Compound; Space group; Functional; Remark; top zone-centre optical mode [1/cm]
tetragonal Sn3NiCa; I4mm; MACE-MPA-0 (machine-learned potential); without LO-TO splitting; 224